| Formula | Symmetry | Case | Functional | Result |
|---|---|---|---|---|
| Zn3RhCa3 | P-1 | Al_Zn (3-fold site), 1 in 12 | r²SCAN | energy of substitution -0.6 eV |
| (11-20) Cu3Sr surface | R-3m | 4.2 Å film | N12-SX | vacuum work function 3.3 eV |
| NbAgRb2S4 | - | (010)-oriented slab, about 14 Å thick | HSE | conduction band minimum below the vacuum level 2.8 eV |
| Pd3CoSi4 | Pm | Al_Co, 1 in 4 | GGA-PBEsol | energy of substitution 1.9 eV |